Calculated properties

Compound & Symmetry & Case & Theory & E$_{strain}$ [meV atom⁻¹] & Axial stress under uniaxial loading (tensile positive) [GPa] \\
\hline
ZnPbO2 & P4mm & +1% uniaxial strain along [100] & rev-vdW-DF2 & 0.025 & 0.054 \\